Calculated properties

Within r2SCAN+rVV10, HfSiS (001) (P4/nmm) on Ru (0001) (P63/mmc) is found to have a work of separation of 2.19 J/m², a shortest distance across of 2.28 Å and a contact potential of -0.360 eV.
Ni3Sn4 (001) (C2/m) on Cr2AlC (10-10) (P63/mmc) was studied in r2SCAN+rVV10, where its work of separation equals 1.84 J/m², its shortest distance across equals 1.88 Å and its contact potential equals -0.0669 eV.
PtTe2 (0001) (P-3m1) on Pb3O4 (110) (Pbam) was studied in r2SCAN+rVV10 (remark: this method failed a lab check: work of separation), where its work of separation equals 0.300 J/m².
Ti6O (0001) (P-31c) on BaAl2O4 (0001) (P6322) was studied in r2SCAN+rVV10 (remark: this method failed a lab check: work of separation), where its work of separation equals 2.39 J/m².
Within r2SCAN+rVV10, Pm-3m Sr3SnO(110) on Im-3m Cs(110) is found to have a work of separation of 0.273 J/m², a shortest distance across of 4.21 Å and a contact potential of -0.232 eV.
Within r2SCAN+rVV10, Fm-3m HfC(100) on Im-3m W(100), fit 2 is found to have a work of separation of 5.93 J/m², a shortest distance across of 2.11 Å and a contact potential of -0.165 eV.
Within r2SCAN+rVV10, NaI (100) (Fm-3m) on MgTe (10-10) (P63mc) is found to have a work of separation of 0.235 J/m², a shortest distance across of 2.96 Å and an interface dipole of -1.13 eV.
the W2C (101)/Sb (0001) interface was studied in r2SCAN+rVV10, where its work of separation equals 1.58 J/m², its work of adhesion (at most twice the metal's surface energy) equals 0.601 J/m², its contact angle equals 0 degrees and its spacing equals 2.23 Å.